First-principles data

Compound; Space group; Functional; Remark; Bulk over shear modulus; Longitudinal sound speed [km/s]; Transverse sound speed [km/s]; Mean sound speed [km/s]; Debye temperature [K]; Minimum lattice thermal conductivity [W/(m K)]
C6H5N2Cl; P-1, No. 2; r2SCAN+rVV10; -; 3.06; 3.69; 1.76; 1.98; 264; 0.80
Sr2Sc2Sn2O (strontium scandium tin oxide); I4/mmm, No. 139; DFT (r2SCAN); metallic, and in good metals electrons carry most of the heat; 1.40; 4.74; 2.87; 3.17; 321; 0.68